Calculated properties

## FeTe2O5Br in P2_1/c
PBE+U results
heat of formation: -1.28 eV/atom

## Heusler InMnCu2
DFT (r2SCAN) results
unit-cell edge length a: 6.174 Å
experiment: a = 6.206 Å (L21, 298 K)

## alpha-Li3BO3
r2SCAN+D4 results
heat of formation: -2.44 eV/atom

## NaCl-type CeN
LAK results
spin magnetic moment μS on the cerium atom: 0.80 μ_B